Simulation summary

compound  symmetry  case  functional  remark  volume per atom [Å^3/atom]
Sn₃TiSSe₇  P3m1, no. 156  -  DFT (LDA)  -  23
MgSnSe₂  P6₃mc, no. 186  -  DFT (LDA)  -  27
PbGe₃Si  Imm2, no. 44  -  DFT (LDA)  -  25
Ir₂CaSiGe  I4mm, no. 107  -  DFT (LDA)  -  17
ordered Ba₀.₅Sr₀.₅Te  R3̄m, no. 166  +3% uniaxial strain parallel to [112̄0]  DFT-HSE06  -  41
AgSbTe  C2/c, no. 15  -  DFT-r2SCAN  doubtful: two programs disagree under PBEsol  30
ZnAg₂Ni₂  I4/mmm, no. 139  -  optB86b-vdW  -  14
LiAlTe₂ (lithium aluminum telluride)  I4/mcm, no. 140  -  PET-MAD-S 1.6 (machine-learned potential)  -  27